Simulation summary

With DFT-HSE06, we obtain for the Nb–O complex (Nb(Hf)–O(i)) in monoclinic HfO2 (charge -2, spin 1/2, about C1 symmetry, nucleus: Hf with 8 O at 2.07 to 2.53 Å, 3.37 Å from the atom with the most spin) (remark: hardly checked against measurements for such a metal; the isotropic part lacks core polarization) a principal component of A(¹⁷⁷Hf) with the smallest absolute value of 20.1 MHz, a hafnium-177 hyperfine interaction tensor eigenvalue with the middle absolute value of 21.2 MHz and a largest-magnitude principal value of the ¹⁷⁷Hf hyperfine tensor of 21.5 MHz.